DFT results

* GaSbSe2Te (R3m, No. 160): r²SCAN+D3(BJ) (remark: doubtful: it includes the strain energy of another functional's geometry) formation energy from the elements -0.27 eV per atom
* zinc lead oxide (ZnPb3O4) (P4mm, No. 99): MACE-MPA-0+D3(BJ) (machine-learned potential) formation energy from the elements -1.23 eV per atom